compound, space group, method, Curie-Weiss temperature θCW [K]
EuAgBi, #194, r2SCAN+U, -14
TiV2Ru, #216, DFT (r2SCAN), 142
Mo2CrB2, #71, DFT (r2SCAN), 17
CrMn5, #65, DFT (r2SCAN), -2370
Ti6Zn5In, #71, DFT (r2SCAN), 287